{"formula": "amorphous InGaZnO4 with a low mass density of 4.75 g cm⁻³", "case": "O atom (of a hydroxyl; neighbours Ga at 2.07 Å (which has 5 O), Zn at 2.15 Å (4 O), In at 2.46 Å (5 O); H at 0.970 Å; 0.97 Å from the defect) at interstitial H (charge -1; as a hydroxyl; nearest metals Ga at 2.4 Å, Zn at 2.6 Å, In at 2.8 Å, Zn at 3.3 Å and Zn at 3.4 Å)", "xc": "LAK on r2SCAN geometries", "remark": "such values missed their lab check; a learned potential made the glass; metals trap two of the electrons, and in HSE06 such forms are almost never as stable as charge +1; includes a lasting rearrangement of the glass", "electric quadrupole coupling constant C_Q of the O-17 nucleus [MHz]": -6.03, "EFG asymmetry parameter η": 0.51}